* tetragonal γ-lithium aluminum oxide (001) surface, 14.1 Å film: DFT-HSE06 calculated band gap 5.54 eV
* LiFeP (space group P4/nmm): DFT-r2SCAN DOS near E$_F$ (about ±0.4 eV) 0.538 states/eV per atom